HSE06 gives GeBi2Te4 (space group R-3m) (-1% biaxial strain in the (10-10) plane) an electron effective mass m* of 0.12 mₑ. r²SCAN+D3(BJ) predicts that C20H14N4 (space group P-1, triclinic) (at 3 gigapascals) has an electron effective mass m* of 1.63 mₑ. Experimentally, unstrained BP (zincblende, F-43m) has an electron mass of 0.67 m_e (300 K). LDA gives BP (boron monophosphide) (space group P6_3/mmc, hexagonal) ((0001) in-plane biaxial strain of -0.75%) an electron effective mass m* of 0.42 mₑ. r²SCAN+D3(BJ) gives C4H10Se (space group P1, triclinic) (at the lattice parameters of C4H10S) (remark: doubtful: a control may not isolate what it is meant to, or may not be quite as described) an electron effective mass m* of 0.96 mₑ. revTPSS gives PbCO3 (lead(II) carbonate) (space group Pmmn, orthorhombic) an electron effective mass m* of 1.44 mₑ. N12 predicts that tetragonal strontium tin oxide ((001) in-plane biaxial strain of +3%) has an electron effective mass m* of 0.29 mₑ. rVV10 gives C6H6S6 (space group P2_1/c, monoclinic) (+0.8% strain applied along the [010] axis) an electron effective mass m* of 1.49 mₑ. LDA predicts that CdRb2GeSe4 (space group I-4, tetragonal) (at the lattice parameters of K2CdGeSe4) has an electron effective mass m* of 0.24 mₑ. r2SCAN predicts that K2MoOCl5 (potassium pentachlorooxomolybdate(V)) (space group I4mm, tetragonal) (remark: doubtful) has an electron effective mass m* of 1.98 mₑ. PBEsol+D3(BJ) gives CdLi2SiS3Te (space group Cm, monoclinic) an electron effective mass m* of 0.24 mₑ. r2SCAN gives Ga2Al5P7 (space group R3m) an electron effective mass m* of 0.35 mₑ. HSE06+D3(BJ) predicts that C22H12N2O2S (space group P-1, triclinic) (at 4 gigapascals) (remark: doubtful) has an electron effective mass m* of 3.55 mₑ. r²SCAN+D3(BJ) predicts that C2H8AtN (space group C2/m, monoclinic) has an electron effective mass m* of 0.69 mₑ. MGGAC gives Al2Se3S2 (space group Cm, monoclinic) (+1% strain applied along the [010] axis) an electron effective mass m* of 0.73 mₑ. PBEsol gives Bi2ScS4Cl (space group C2/m) an electron effective mass m* of 0.25 mₑ. SCAN gives InAl4As4Sb (space group R3m) (-1% biaxial strain in the (0001) plane) (remark: doubtful) an electron effective mass m* of 0.10 mₑ.